Relaxed structures from a DFT study of Mn on Ga's site at the threading edge (a-type) dislocation in GaN (P63mc)

They can include metastable forms and reference structures, such as a clean host or a free molecule. Learned potentials proposed many of the starting structures, and made any amorphous part.

The defect in the dipole's cell (Ga339MnN340, net moment 4 μB), relaxed in r2SCAN:
680
Lattice="27.1075 0 -0.0001 1.6682 27.6389 -0.0003 0 0 10.3674" pbc="T T T"
Ga 19.443 0.187 0.001
Ga 22.804 0.199 0.001
Ga 16.048 0.346 0.004
Ga 26.214 0.362 0.002
Ga 2.517 0.548 0.001
Ga 12.656 0.537 0.001
Ga 5.913 0.704 0.001
Ga 9.272 0.702 0.001
Ga 17.814 2.952 -0.001
Ga 4.138 3.295 -0.001
Ga 7.6 3.471 0
Ga 18.404 19.757 0.005
Ga 2.946 20.056 -0.001
Ga 12.321 20.111 0
Ga 6.065 20.155 0
Ga 9.2 20.174 0
Ga 17.331 22.624 0.004
Ga 7.612 22.914 -0.001
Ga 10.845 22.898 -0.001
Ga 22.797 25.059 0.014
Ga 19.308 25.221 0.019
Ga 26.278 25.261 0.003
Ga 15.912 25.409 -0.001
Ga 2.578 25.454 0.001
Ga 5.934 25.595 0
Ga 9.249 25.64 0
Ga 12.561 25.575 0
Ga 21.263 19.288 0.131
N 20.484 22.498 1.769
N 18.034 8.449 1.947
N 21.16 8.386 1.947
N 24.294 8.413 1.947
N 27.406 8.533 1.945
N 14.943 8.593 1.945
N 3.334 8.751 1.937
N 11.928 8.809 1.934
N 6.158 9.159 1.89
N 9.114 9.196 1.885
N 19.644 11.201 1.939
N 22.706 11.171 1.939
N 16.612 11.344 1.94
N 25.758 11.263 1.938
N 1.654 11.474 1.937
N 13.621 11.553 1.937
N 4.585 11.786 1.922
N 10.688 11.832 1.92
N 7.632 11.93 1.916
N 21.184 13.945 1.929
N 24.212 13.984 1.93
N 18.179 14.089 1.934
N 27.199 14.199 1.934
N 15.2 14.31 1.938
N 3.056 14.473 1.933
N 12.224 14.533 1.933
N 6.096 14.635 1.931
N 9.178 14.653 1.931
N 22.699 16.68 1.913
N 19.722 16.807 1.925
N 25.659 16.902 1.927
N 16.767 17.066 1.938
N 1.516 17.186 1.937
N 13.773 17.264 1.938
N 4.555 17.355 1.938
N 7.639 17.421 1.938
N 10.725 17.39 1.939
N 21.282 19.556 1.936
N 24.089 19.559 1.896
N 18.402 19.803 1.934
N 27.004 19.891 1.936
N 15.395 19.99 1.94
N 2.954 20.064 1.941
N 12.319 20.119 1.944
N 6.067 20.158 1.944
N 9.2 20.177 1.945
N 24.957 22.486 1.942
N 28.234 22.697 1.948
N 19.444 0.16 1.971
N 22.797 0.16 1.972
N 16.044 0.324 1.968
N 26.21 0.325 1.965
N 2.515 0.514 1.964
N 12.655 0.51 1.966
N 5.911 0.682 1.969
N 9.27 0.683 1.97
N 17.816 2.93 1.964
N 21.13 2.878 1.962
N 24.449 2.92 1.963
N 0.719 3.064 1.963
N 14.454 3.082 1.964
N 4.138 3.26 1.967
N 11.052 3.28 1.968
N 7.598 3.461 1.981
N 19.517 5.632 1.957
N 22.769 5.62 1.957
N 16.253 5.72 1.959
N 26.043 5.69 1.958
N 2.263 5.846 1.962
N 12.94 5.888 1.962
N 5.682 6.118 1.973
N 9.529 6.162 1.972
N 17.308 22.624 1.958
N 4.374 22.836 1.952
N 14.071 22.793 1.954
N 7.612 22.904 1.953
N 10.842 22.89 1.954
N 22.787 24.999 1.989
N 19.285 25.217 1.979
N 26.278 25.223 1.969
N 2.579 25.424 1.961
N 15.902 25.39 1.962
N 5.933 25.573 1.961
N 9.247 25.622 1.962
N 12.558 25.557 1.962
Ga 18.909 21.609 2.514
Ga 20.95 24.199 2.544
Ga 19.464 2.016 2.592
Ga 22.792 2.016 2.593
Ga 16.1 2.161 2.593
Ga 26.168 2.162 2.593
Ga 2.467 2.349 2.596
Ga 12.713 2.35 2.595
Ga 5.897 2.537 2.599
Ga 9.297 2.541 2.598
Ga 21.139 4.722 2.591
Ga 17.865 4.774 2.591
Ga 24.419 4.763 2.591
Ga 0.635 4.897 2.592
Ga 14.555 4.917 2.591
Ga 4.027 5.092 2.598
Ga 11.172 5.117 2.596
Ga 7.591 5.323 2.635
Ga 19.577 7.473 2.592
Ga 22.736 7.461 2.592
Ga 25.891 7.527 2.593
Ga 16.437 7.559 2.592
Ga 1.904 7.667 2.594
Ga 13.342 7.71 2.593
Ga 4.931 7.879 2.594
Ga 10.34 7.918 2.592
Ga 21.167 10.22 2.591
Ga 24.259 10.246 2.592
Ga 18.086 10.286 2.592
Ga 15.047 10.435 2.591
Ga 27.325 10.369 2.592
Ga 3.225 10.588 2.588
Ga 12.055 10.647 2.586
Ga 6.143 10.951 2.587
Ga 9.14 10.98 2.585
Ga 19.645 13.026 2.588
Ga 22.708 12.993 2.588
Ga 25.763 13.089 2.589
Ga 16.626 13.181 2.588
Ga 1.655 13.31 2.587
Ga 13.643 13.395 2.587
Ga 4.618 13.597 2.589
Ga 10.672 13.64 2.588
Ga 7.642 13.726 2.588
Ga 21.179 15.756 2.582
Ga 24.233 15.795 2.584
Ga 18.175 15.919 2.583
Ga 27.221 16.027 2.587
Ga 15.209 16.153 2.587
Ga 3.082 16.299 2.589
Ga 12.216 16.358 2.589
Ga 6.113 16.451 2.59
Ga 9.175 16.469 2.59
Ga 22.667 18.48 2.567
Ga 19.781 18.646 2.571
Ga 25.641 18.711 2.587
Ga 16.842 18.91 2.589
Ga 1.479 19.019 2.589
Ga 13.822 19.098 2.589
Ga 4.535 19.182 2.59
Ga 7.638 19.247 2.59
Ga 10.745 19.217 2.59
Ga 26.704 21.702 2.587
Ga 15.643 21.814 2.58
Ga 2.794 21.887 2.586
Ga 12.43 21.948 2.587
Ga 6.012 21.988 2.588
Ga 9.223 22.008 2.588
Ga 24.608 24.295 2.598
Ga 17.54 24.447 2.581
Ga 28.041 24.516 2.59
Ga 14.189 24.625 2.587
Ga 4.292 24.666 2.589
Ga 7.601 24.739 2.59
Ga 10.887 24.726 2.589
Ga 22.781 26.889 2.594
Ga 19.371 27.044 2.592
Ga 26.21 27.061 2.593
Ga 15.976 27.225 2.591
Ga 2.519 27.254 2.593
Ga 5.912 27.413 2.592
Ga 12.597 27.4 2.592
Ga 9.258 27.468 2.593
Ga 7.647 8.445 2.716
Ga 23.751 21.224 2.697
N 21.14 4.736 4.55
N 17.868 4.789 4.55
N 24.418 4.781 4.549
N 19.58 7.472 4.539
N 22.734 7.462 4.539
N 25.885 7.527 4.537
N 16.447 7.554 4.537
N 1.888 7.66 4.532
N 13.364 7.696 4.531
N 4.901 7.855 4.523
N 10.379 7.889 4.519
N 7.653 8.152 4.509
N 21.166 10.21 4.533
N 24.263 10.236 4.533
N 18.081 10.271 4.533
N 15.042 10.415 4.532
N 27.333 10.353 4.531
N 3.237 10.569 4.527
N 12.049 10.627 4.526
N 6.16 10.906 4.505
N 9.128 10.939 4.502
N 19.636 13.008 4.526
N 22.713 12.978 4.526
N 25.78 13.07 4.526
N 16.611 13.158 4.528
N 1.674 13.29 4.528
N 13.628 13.373 4.529
N 4.637 13.573 4.521
N 10.659 13.617 4.52
N 7.645 13.705 4.516
N 21.176 15.729 4.514
N 24.254 15.77 4.514
N 18.156 15.888 4.52
N 27.234 16.011 4.525
N 15.199 16.131 4.53
N 3.096 16.279 4.528
N 12.206 16.339 4.529
N 6.12 16.436 4.527
N 9.172 16.454 4.527
N 22.711 18.42 4.48
N 19.747 18.581 4.496
N 25.624 18.71 4.517
N 16.851 18.892 4.531
N 1.475 19.003 4.532
N 13.824 19.083 4.535
N 4.536 19.173 4.535
N 7.638 19.24 4.535
N 10.745 19.208 4.536
N 23.517 21.317 4.534
N 18.926 21.6 4.513
N 26.663 21.707 4.547
N 15.658 21.811 4.545
N 2.784 21.892 4.545
N 12.437 21.95 4.545
N 6.009 21.993 4.544
N 9.225 22.011 4.545
N 20.981 24.22 4.536
N 19.463 2.037 4.558
N 22.794 2.039 4.557
N 16.103 2.185 4.556
N 26.169 2.194 4.554
N 2.467 2.383 4.558
N 12.714 2.379 4.559
N 5.899 2.56 4.568
N 9.296 2.562 4.568
N 0.63 4.921 4.55
N 14.562 4.935 4.551
N 4.024 5.12 4.56
N 11.178 5.141 4.559
N 7.595 5.333 4.593
N 24.606 24.32 4.567
N 17.546 24.468 4.556
N 28.036 24.538 4.555
N 14.192 24.642 4.553
N 4.29 24.686 4.552
N 10.888 24.74 4.552
N 7.601 24.755 4.551
N 22.782 26.909 4.569
N 19.378 27.069 4.561
N 26.212 27.095 4.558
N 2.52 27.287 4.556
N 15.977 27.253 4.557
N 5.914 27.439 4.558
N 12.596 27.423 4.558
N 9.259 27.488 4.558
Ga 19.443 0.187 5.189
Ga 22.799 0.188 5.184
Ga 16.044 0.35 5.189
Ga 26.212 0.36 5.185
Ga 2.517 0.548 5.185
Ga 12.655 0.538 5.185
Ga 5.913 0.704 5.185
Ga 9.271 0.703 5.185
Ga 21.13 2.897 5.183
Ga 24.451 2.945 5.182
Ga 17.815 2.951 5.183
Ga 0.719 3.096 5.183
Ga 14.456 3.107 5.183
Ga 4.138 3.294 5.183
Ga 11.053 3.311 5.182
Ga 7.599 3.471 5.184
Ga 19.519 5.64 5.18
Ga 22.768 5.63 5.18
Ga 16.258 5.729 5.178
Ga 26.039 5.702 5.178
Ga 2.257 5.86 5.175
Ga 12.947 5.897 5.172
Ga 5.684 6.143 5.171
Ga 9.525 6.192 5.168
Ga 18.035 8.44 5.182
Ga 21.16 8.381 5.182
Ga 24.293 8.407 5.182
Ga 27.403 8.522 5.182
Ga 14.949 8.578 5.181
Ga 3.329 8.732 5.181
Ga 11.94 8.787 5.179
Ga 6.194 9.102 5.161
Ga 9.089 9.141 5.157
Ga 19.639 11.186 5.182
Ga 22.708 11.158 5.182
Ga 25.768 11.247 5.182
Ga 16.603 11.324 5.181
Ga 1.666 11.454 5.18
Ga 13.613 11.531 5.178
Ga 4.609 11.758 5.175
Ga 10.671 11.804 5.174
Ga 7.636 11.906 5.173
Ga 21.18 13.924 5.181
Ga 24.225 13.963 5.182
Ga 18.165 14.063 5.181
Ga 27.217 14.18 5.179
Ga 15.187 14.288 5.179
Ga 3.078 14.45 5.179
Ga 12.209 14.51 5.18
Ga 6.107 14.618 5.179
Ga 9.174 14.637 5.179
Ga 22.71 16.64 5.18
Ga 19.707 16.759 5.182
Ga 25.667 16.892 5.178
Ga 16.76 17.046 5.18
Ga 1.529 17.166 5.181
Ga 13.765 17.245 5.183
Ga 4.564 17.341 5.182
Ga 7.641 17.411 5.182
Ga 10.721 17.377 5.183
Ga 24.048 19.59 5.167
Ga 18.435 19.786 5.182
Ga 26.989 19.877 5.18
Ga 15.409 19.975 5.186
Ga 2.948 20.056 5.183
Ga 12.325 20.111 5.184
Ga 6.066 20.155 5.183
Ga 9.202 20.173 5.183
Ga 24.899 22.479 5.171
Ga 17.329 22.632 5.181
Ga 28.216 22.704 5.178
Ga 4.37 22.847 5.182
Ga 14.084 22.801 5.183
Ga 7.613 22.914 5.183
Ga 10.847 22.898 5.183
Ga 22.79 25.028 5.189
Ga 19.285 25.239 5.192
Ga 26.277 25.258 5.188
Ga 15.904 25.414 5.187
Ga 2.578 25.454 5.185
Ga 5.934 25.595 5.184
Ga 9.249 25.639 5.184
Ga 12.56 25.574 5.184
Ga 21.279 19.253 5.314
Ga 20.431 22.548 5.335
N 26.211 0.324 7.148
N 2.515 0.514 7.148
N 12.656 0.509 7.15
N 17.816 2.93 7.148
N 21.13 2.878 7.146
N 24.45 2.92 7.146
N 0.719 3.064 7.146
N 14.454 3.082 7.147
N 19.517 5.631 7.141
N 22.769 5.62 7.14
N 16.253 5.72 7.142
N 26.043 5.69 7.142
N 2.263 5.846 7.146
N 12.94 5.888 7.145
N 18.034 8.448 7.131
N 21.16 8.386 7.131
N 24.294 8.413 7.131
N 27.406 8.533 7.129
N 14.943 8.593 7.129
N 3.334 8.751 7.121
N 11.928 8.809 7.118
N 6.158 9.159 7.073
N 9.114 9.196 7.068
N 19.644 11.2 7.123
N 22.706 11.17 7.122
N 16.612 11.344 7.124
N 25.758 11.263 7.122
N 1.654 11.474 7.12
N 13.621 11.553 7.12
N 4.585 11.786 7.106
N 10.688 11.832 7.104
N 7.632 11.93 7.1
N 21.184 13.945 7.113
N 24.213 13.983 7.114
N 18.179 14.088 7.118
N 27.199 14.2 7.118
N 15.2 14.31 7.121
N 3.056 14.473 7.117
N 12.224 14.533 7.117
N 6.096 14.635 7.114
N 9.178 14.653 7.114
N 22.7 16.678 7.098
N 19.72 16.805 7.109
N 25.658 16.904 7.111
N 16.768 17.065 7.119
N 1.515 17.186 7.121
N 13.773 17.264 7.123
N 4.555 17.355 7.122
N 7.639 17.421 7.122
N 10.725 17.39 7.123
N 21.282 19.538 7.108
N 24.084 19.563 7.085
N 18.405 19.808 7.111
N 27.002 19.892 7.12
N 15.396 19.991 7.125
N 2.953 20.064 7.125
N 12.319 20.119 7.128
N 6.066 20.158 7.128
N 9.2 20.177 7.129
N 24.95 22.485 7.13
N 17.319 22.617 7.137
N 28.231 22.696 7.133
N 4.373 22.835 7.136
N 14.073 22.793 7.137
N 7.612 22.904 7.137
N 10.842 22.89 7.137
N 2.579 25.423 7.144
N 15.905 25.388 7.148
N 5.933 25.573 7.145
N 9.247 25.622 7.146
N 12.559 25.556 7.146
N 19.444 0.161 7.157
N 22.797 0.16 7.153
N 16.044 0.323 7.151
N 5.911 0.682 7.153
N 9.27 0.683 7.154
N 4.138 3.26 7.151
N 11.053 3.28 7.152
N 7.598 3.461 7.165
N 5.682 6.118 7.157
N 9.529 6.162 7.156
N 20.526 22.468 7.178
N 22.784 24.998 7.166
N 19.294 25.215 7.156
N 26.278 25.223 7.152
Ga 19.464 2.017 7.778
Ga 22.793 2.017 7.776
Ga 16.1 2.161 7.778
Ga 26.168 2.162 7.777
Ga 2.467 2.349 7.779
Ga 12.714 2.35 7.779
Ga 5.897 2.537 7.782
Ga 9.297 2.541 7.782
Ga 21.139 4.723 7.775
Ga 17.865 4.774 7.775
Ga 24.419 4.763 7.775
Ga 0.635 4.897 7.776
Ga 14.555 4.917 7.775
Ga 4.027 5.092 7.782
Ga 11.172 5.117 7.779
Ga 7.591 5.323 7.818
Ga 19.577 7.473 7.776
Ga 22.736 7.461 7.776
Ga 25.891 7.527 7.776
Ga 16.437 7.559 7.776
Ga 1.904 7.667 7.778
Ga 13.342 7.709 7.776
Ga 4.931 7.879 7.778
Ga 10.34 7.918 7.775
Ga 21.167 10.22 7.775
Ga 24.259 10.246 7.775
Ga 18.086 10.285 7.775
Ga 15.047 10.435 7.774
Ga 27.325 10.369 7.775
Ga 3.225 10.588 7.772
Ga 12.055 10.647 7.77
Ga 6.143 10.951 7.771
Ga 9.14 10.98 7.769
Ga 19.645 13.026 7.772
Ga 22.708 12.993 7.772
Ga 25.763 13.089 7.773
Ga 16.626 13.181 7.772
Ga 1.655 13.311 7.771
Ga 13.643 13.395 7.77
Ga 4.618 13.598 7.773
Ga 10.672 13.64 7.772
Ga 7.642 13.727 7.772
Ga 21.178 15.755 7.766
Ga 24.234 15.794 7.769
Ga 18.174 15.917 7.768
Ga 27.22 16.029 7.77
Ga 15.209 16.153 7.77
Ga 3.081 16.299 7.773
Ga 12.216 16.358 7.773
Ga 6.113 16.451 7.774
Ga 9.175 16.469 7.774
Ga 22.666 18.477 7.757
Ga 19.779 18.644 7.756
Ga 25.638 18.714 7.771
Ga 16.843 18.908 7.768
Ga 1.477 19.019 7.773
Ga 13.822 19.098 7.773
Ga 4.534 19.182 7.774
Ga 7.638 19.247 7.773
Ga 10.745 19.218 7.774
Ga 18.898 21.592 7.771
Ga 26.698 21.702 7.771
Ga 15.645 21.814 7.766
Ga 2.792 21.887 7.77
Ga 12.431 21.948 7.771
Ga 6.011 21.988 7.771
Ga 9.223 22.008 7.772
Ga 20.968 24.22 7.798
Ga 24.607 24.295 7.783
Ga 17.548 24.443 7.768
Ga 28.041 24.515 7.774
Ga 14.19 24.625 7.772
Ga 4.292 24.666 7.773
Ga 7.601 24.739 7.773
Ga 10.887 24.726 7.773
Ga 22.784 26.892 7.777
Ga 19.371 27.043 7.781
Ga 26.211 27.062 7.777
Ga 15.977 27.224 7.777
Ga 2.519 27.254 7.776
Ga 5.912 27.413 7.776
Ga 12.598 27.399 7.776
Ga 9.258 27.467 7.776
Ga 7.647 8.445 7.9
Ga 23.723 21.232 7.877
N 19.463 2.04 9.742
N 22.799 2.047 9.74
N 16.102 2.185 9.74
N 26.17 2.195 9.738
N 2.468 2.383 9.742
N 12.714 2.378 9.743
N 21.14 4.737 9.733
N 17.867 4.789 9.734
N 24.419 4.783 9.733
N 0.631 4.921 9.734
N 14.562 4.935 9.734
N 4.024 5.12 9.743
N 11.178 5.14 9.743
N 19.58 7.472 9.723
N 22.735 7.462 9.723
N 25.885 7.528 9.721
N 16.446 7.554 9.721
N 1.888 7.66 9.716
N 13.364 7.696 9.715
N 4.9 7.856 9.706
N 10.379 7.889 9.703
N 7.653 8.152 9.693
N 21.166 10.21 9.717
N 24.263 10.237 9.717
N 18.081 10.271 9.717
N 15.042 10.414 9.715
N 27.333 10.354 9.715
N 3.237 10.57 9.711
N 12.048 10.626 9.709
N 6.16 10.906 9.688
N 9.127 10.939 9.685
N 19.636 13.007 9.71
N 22.713 12.978 9.709
N 25.778 13.072 9.71
N 16.611 13.157 9.712
N 1.673 13.291 9.711
N 13.626 13.37 9.712
N 4.636 13.573 9.704
N 10.658 13.616 9.704
N 7.644 13.705 9.7
N 21.175 15.728 9.697
N 24.25 15.774 9.699
N 18.155 15.886 9.704
N 27.232 16.013 9.709
N 15.193 16.124 9.713
N 3.095 16.279 9.712
N 12.203 16.338 9.713
N 6.119 16.436 9.711
N 9.171 16.454 9.711
N 22.695 18.431 9.671
N 19.742 18.579 9.682
N 25.617 18.713 9.7
N 16.829 18.869 9.71
N 1.472 19.004 9.716
N 13.817 19.081 9.719
N 4.534 19.173 9.718
N 7.637 19.24 9.719
N 10.742 19.208 9.719
N 23.497 21.327 9.719
N 18.852 21.543 9.748
N 26.657 21.708 9.731
N 15.645 21.811 9.729
N 2.782 21.892 9.728
N 12.432 21.95 9.729
N 6.008 21.993 9.728
N 9.223 22.011 9.728
N 17.556 24.462 9.74
N 28.036 24.538 9.738
N 14.192 24.642 9.737
N 4.29 24.686 9.736
N 10.888 24.741 9.736
N 7.601 24.755 9.735
N 19.375 27.066 9.747
N 26.215 27.099 9.742
N 2.521 27.288 9.739
N 15.978 27.252 9.742
N 5.914 27.44 9.741
N 12.596 27.423 9.742
N 9.259 27.489 9.742
N 5.899 2.56 9.751
N 9.296 2.562 9.752
N 7.596 5.333 9.776
N 21.023 24.304 9.78
N 24.608 24.328 9.751
N 22.798 26.934 9.75
Ga 6.194 9.103 10.345
Ga 9.089 9.141 10.341
Ga 24.04 19.596 10.346
Mn 20.549 22.451 10.312
Ga 21.13 2.898 10.366
Ga 24.453 2.949 10.366
Ga 0.72 3.096 10.366
Ga 14.456 3.106 10.366
Ga 11.053 3.311 10.365
Ga 19.519 5.64 10.364
Ga 22.768 5.631 10.364
Ga 16.258 5.729 10.361
Ga 26.04 5.704 10.362
Ga 2.257 5.861 10.358
Ga 12.947 5.897 10.356
Ga 5.684 6.143 10.354
Ga 9.525 6.191 10.352
Ga 18.035 8.44 10.365
Ga 21.16 8.381 10.365
Ga 24.294 8.408 10.365
Ga 27.403 8.523 10.366
Ga 14.949 8.577 10.365
Ga 3.329 8.732 10.365
Ga 11.939 8.786 10.363
Ga 19.639 11.185 10.366
Ga 22.708 11.158 10.366
Ga 25.767 11.248 10.366
Ga 16.603 11.323 10.365
Ga 1.666 11.454 10.363
Ga 13.612 11.529 10.362
Ga 4.608 11.758 10.359
Ga 10.671 11.803 10.358
Ga 7.636 11.906 10.356
Ga 21.18 13.924 10.365
Ga 24.223 13.966 10.365
Ga 18.164 14.062 10.364
Ga 27.216 14.181 10.363
Ga 15.184 14.284 10.363
Ga 3.077 14.451 10.363
Ga 12.209 14.51 10.363
Ga 6.107 14.618 10.363
Ga 9.173 14.637 10.362
Ga 22.704 16.648 10.363
Ga 19.707 16.759 10.365
Ga 25.665 16.895 10.361
Ga 16.752 17.035 10.364
Ga 1.528 17.166 10.364
Ga 13.763 17.244 10.365
Ga 4.563 17.341 10.366
Ga 7.64 17.411 10.366
Ga 10.72 17.376 10.366
Ga 26.985 19.878 10.364
Ga 15.403 19.975 10.366
Ga 24.892 22.484 10.351
Ga 28.213 22.704 10.36
Ga 4.369 22.847 10.365
Ga 14.08 22.8 10.366
